compound  system  functional  remark  result
am-InGaZnO4  metal atom (of those within 4 Å) whose 1s level changes most at an O vacancy (charge +2)  DFT (r2SCAN)  such values missed their lab check, which had only other elements; a learned potential made the glass; some sites include a lasting rearrangement of the glass  mean absolute nuclear quadrupole coupling constant C_Q of indium-115 across 21 sites where that atom is indium 262 MHz; lowest absolute value of C_Q(¹¹⁵In) across 21 sites occupied by indium 139 MHz; ¹¹⁵In nuclear quadrupole coupling constant C_Q (absolute value, maximum over 21 indium sites) 395 MHz; 1σ width of the distribution of indium-115 quadrupolar coupling (C_Q) magnitudes over 21 In sites 84 MHz; average absolute ¹¹⁵In quadrupole coupling constant C_Q for the 8 sites where In is bonded to 4 O 304 MHz; average absolute ¹¹⁵In quadrupole coupling constant C_Q for the 13 sites where In is bonded to 5 O 237 MHz
In-Zn-O in the amorphous phase (In:Zn at. ratio 2:1)  nearest metal to an H on metal at interstitial H (charge -1)  LAK on r²SCAN geometries  such values missed their lab check, which had only other elements; a learned potential made the glass; some sites aren't minima in HSE06; most sites probably have a lower form  mean absolute nuclear quadrupole coupling constant C_Q of indium-115 across 4 sites where that atom is indium 280 MHz; lowest absolute value of C_Q(¹¹⁵In) across 4 sites occupied by indium 228 MHz; ¹¹⁵In nuclear quadrupole coupling constant C_Q (absolute value, maximum over 4 indium sites) 375 MHz; 1σ width of the distribution of indium-115 quadrupolar coupling (C_Q) magnitudes over 4 In sites 66 MHz
non-crystalline In–Ga–Zn oxide with [In]:[Ga]:[Zn] = 3:1:2  nearest metal to an H on metal at an O vacancy holding two H (charge 0)  LAK on r²SCAN geometries  such values missed their lab check, which had only other elements; a learned potential made the glass; some sites include a lasting rearrangement of the glass  mean absolute nuclear quadrupole coupling constant C_Q of indium-115 across 5 sites where that atom is indium 187 MHz; lowest absolute value of C_Q(¹¹⁵In) across 5 sites occupied by indium 102 MHz; ¹¹⁵In nuclear quadrupole coupling constant C_Q (absolute value, maximum over 5 indium sites) 280 MHz; 1σ width of the distribution of indium-115 quadrupolar coupling (C_Q) magnitudes over 5 In sites 69 MHz
non-crystalline In–Ga–Zn oxide with [In]:[Ga]:[Zn] = 5:1:3  nearest metal to an H on metal at an O vacancy holding one H (charge +1)  DFT (r2SCAN)  such values missed their lab check, which had only other elements; a learned potential made the glass; some sites aren't minima in HSE06; some sites include a lasting rearrangement of the glass  mean absolute nuclear quadrupole coupling constant C_Q of indium-115 across 6 sites where that atom is indium 237 MHz; lowest absolute value of C_Q(¹¹⁵In) across 6 sites occupied by indium 164 MHz; ¹¹⁵In nuclear quadrupole coupling constant C_Q (absolute value, maximum over 6 indium sites) 282 MHz; 1σ width of the distribution of indium-115 quadrupolar coupling (C_Q) magnitudes over 6 In sites 46 MHz; size of the quadrupole coupling C_Q of ¹¹⁵In (mean over the 3 sites where it's bonded to 4 O and 1 H) 236 MHz; size of the quadrupole coupling C_Q of ¹¹⁵In (mean over the 3 sites where it's bonded to 5 O and 1 H) 239 MHz
non-crystalline In–Ga–Zn oxide with [In]:[Ga]:[Zn] = 2:1:3  metal atom (of those within 4 Å) whose 1s level changes most at interstitial H (charge +1)  LAK on r²SCAN geometries  such values missed their lab check, which had only other elements; a learned potential made the glass  mean absolute nuclear quadrupole coupling constant C_Q of indium-115 across 4 sites where that atom is indium 188 MHz; lowest absolute value of C_Q(¹¹⁵In) across 4 sites occupied by indium 33 MHz; ¹¹⁵In nuclear quadrupole coupling constant C_Q (absolute value, maximum over 4 indium sites) 288 MHz; 1σ width of the distribution of indium-115 quadrupolar coupling (C_Q) magnitudes over 4 In sites 114 MHz
non-crystalline In–Ga–Zn oxide with [In]:[Ga]:[Zn] = 4:2:3  metal with a share of the trapped electrons at an O vacancy holding one H (charge -1; with two electrons trapped on metals)  LAK on r²SCAN geometries  such values missed their lab check, which had only other elements; a learned potential made the glass; most sites may ionize in a larger cell; some sites include a lasting rearrangement of the glass; most sites are probably less stable than at charge +1  mean absolute nuclear quadrupole coupling constant C_Q of indium-115 across 18 sites where that atom is indium 269 MHz; lowest absolute value of C_Q(¹¹⁵In) across 18 sites occupied by indium 138 MHz; ¹¹⁵In nuclear quadrupole coupling constant C_Q (absolute value, maximum over 18 indium sites) 465 MHz; 1σ width of the distribution of indium-115 quadrupolar coupling (C_Q) magnitudes over 18 In sites 84 MHz; average absolute ¹¹⁵In quadrupole coupling constant C_Q for the 6 sites where In is bonded to 3 O 310 MHz; size of the quadrupole coupling C_Q of ¹¹⁵In (mean over the 3 sites where it's bonded to 3 O and 1 H) 295 MHz
am-In2O3  nearest metal to an H on metal at interstitial H (charge -1)  HSE06 on r²SCAN geometries  such values missed their lab check, which had only other elements; a learned potential made the glass; some sites include a lasting rearrangement of the glass; most sites probably have a lower form  mean absolute nuclear quadrupole coupling constant C_Q of indium-115 across 16 sites where that atom is indium 219 MHz; lowest absolute value of C_Q(¹¹⁵In) across 16 sites occupied by indium 80 MHz; ¹¹⁵In nuclear quadrupole coupling constant C_Q (absolute value, maximum over 16 indium sites) 358 MHz; 1σ width of the distribution of indium-115 quadrupolar coupling (C_Q) magnitudes over 16 In sites 78 MHz; size of the quadrupole coupling C_Q of ¹¹⁵In (mean over the 4 sites where it's bonded to 4 O and 1 H) 191 MHz; size of the quadrupole coupling C_Q of ¹¹⁵In (mean over the 11 sites where it's bonded to 5 O and 1 H) 229 MHz
amorphous In-Ga-Zn oxide (In:Ga:Zn = 5:1:6)  metal atom (of those within 4 Å) whose 1s level changes most at interstitial H (charge +1)  DFT (r2SCAN)  such values missed their lab check, which had only other elements; a learned potential made the glass; some sites include a lasting rearrangement of the glass  mean absolute nuclear quadrupole coupling constant C_Q of indium-115 across 8 sites where that atom is indium 211 MHz; lowest absolute value of C_Q(¹¹⁵In) across 8 sites occupied by indium 125 MHz; ¹¹⁵In nuclear quadrupole coupling constant C_Q (absolute value, maximum over 8 indium sites) 284 MHz; 1σ width of the distribution of indium-115 quadrupolar coupling (C_Q) magnitudes over 8 In sites 65 MHz